r²SCAN run on (10-10)-oriented Al8YLa3 surface (P3m1), top layer La2Al, then 2 Al finished: work function = 2.78 eV
r²SCAN run on SrAg4Sb2 (R-3m), (0001) surface, ending in Ag over Ag and Sb finished: work function = 3.53 eV
r²SCAN run on (10-14)-oriented Gd2CCl surface (R-3m), top layer Gd, then CCl finished: work function = 2.82 eV
r²SCAN run on (110)-oriented Co8Ge surface (I4/mmm), top layer Co2Ge, then 3 Co finished: work function = 4.29 eV
r²SCAN run on (100)-oriented RuNb8 surface (I4/mmm), top layer 3 Nb, then Nb2Ru finished: work function = 3.69 eV
r²SCAN run on (100)-oriented AlTiCu2 surface (Fm-3m), top layer 2 Cu, then TiAl finished: work function = 4.59 eV
r²SCAN run on (100)-oriented ordered Ta0.25Nb0.75Ru surface (P4/mmm), top layer TaNb3, then 4 Ru finished: work function = 3.91 eV
r²SCAN run on (100)-oriented L12 Pt3V surface, top layer half a layer of Pt, then VPt finished: work function = 4.96 eV